Computed values

DFT (r2SCAN) run on Re2W (space group #69) finished: min. optical phonon freq. at Γ (imag. as negative) = 34.94 cm-1
DFT (r2SCAN) run on SnBiSbSe4 (space group R3m) finished: heat of formation = -0.11 eV atom⁻¹
revPBE run on Al2PdZn (space group #225) finished: volume per atom = 15.3 Å3/atom
WC+SOC run on NaCl-type AgCl, +0.8% equibiaxial strain in (111) (remark: doubtful) finished: hole effective mass mh* harmonically averaged over directions = 0.691 m₀
DFT (PBEsol) run on O7Ta2Zn2 (space group #12) finished: theoretical min. direct gap = 3.449 eV
r2SCAN+rVV10+SOC run on Al2C4Ta3Ti3 (space group #156) finished: mean density of states in a window of roughly ±0.4 eV centred on EF = 0.329 states/eV per atom
HSE06@PBE run on BrGeI, two-dimensional structure, biaxially strained in plane by +1.5% finished: theoretical Eg = 3.01 eV
DFT (PBEsol) run on CaNb2O6Sr (space group #121) finished: mean density of states in a window of roughly ±0.2 eV centred on EF = 0.286 states/eV per atom